r2SCAN+rVV10, from the optical spectrum predicts that Sr7LaBi6Br2 (Cm) has a plasma frequency of the conduction electrons of 1.58 eV.
r2SCAN, from the optical spectrum gives MgIn$_5$Ga (Pbcm) a plasma frequency of the conduction electrons of 5.54 eV.
r2SCAN+D4, from the optical spectrum gives Y$_3$N$_2$F$_2$ (R-3m) a plasma frequency of the conduction electrons of 3.72 eV.
r2SCAN, from the optical spectrum gives Zr$_2$S (P6$_3$/mmc) a plasma frequency of the conduction electrons of 2.72 eV.